{"compound": "Tl₃In₃Se₂S₄", "space_group": "C2/m", "system": "(111̄) facet", "method": "r2SCAN", "E_surf [J m⁻²]": 0.29}
{"compound": "GaGeCN", "space_group": "P3m1", "system": "(11-20) surface", "method": "r2SCAN", "E_surf [J m⁻²]": 2.17}
{"compound": "GaSe", "space_group": "Fd-3m", "method": "HSE06", "magnetic moment per atom [μB per atom]": 0.00}
{"compound": "calcium zinc oxide CaZnO₂", "space_group": "R3̄m", "method": "r2SCAN", "V/N [Å³ per atom]": 11.5}
{"compound": "zinc diselenite", "space_group": "C2/c", "method": "the Bethe-Salpeter equation (on r2SCAN's bands)", "BSE binding energy of the lowest singlet exciton [eV]": 1.059, "splitting between the lowest singlet and the lowest bright exciton [meV]": 0.000, "energy of the first non-dark singlet exciton relative to the lowest singlet [meV]": 0.000, "total oscillator strength f_tot of the first bright exciton [per nm³]": 2.47, "polarization-maximized oscillator strength of the lowest bright excitonic transition [per nm³]": 7.4, "E(S1) − E(T1) [meV]": 494.2}
{"compound": "copper oxide Cu₆₄O", "space_group": "Amm2", "method": "r2SCAN, for the best-conducting or the mean polarisation", "remark": "above a zero of ε1 at 4.72 eV that is too damped to count", "lowest plasmon resonance energy (max-conductivity or avg. polarization) [eV]": 10.26}
{"compound": "yttrium bismuth aluminum oxide YBiAl₂O₆", "space_group": "Pmc2₁", "system": "(100) facet", "method": "r2SCAN", "remark": "may be polar", "E_surf [J m⁻²]": 1.67}
{"compound": "MnSnSiO₆", "space_group": "P312", "system": "temperature: 300", "method": "Boltzmann equation in r2SCAN+U", "mean phonon Γ/ω at 300 K (r2SCAN+U BTE) [%]": 0.57, "proportion of κ_lat due to intermode phonon tunnelling at 300 K (Boltzmann transport, r²SCAN+U) [%]": 0.56}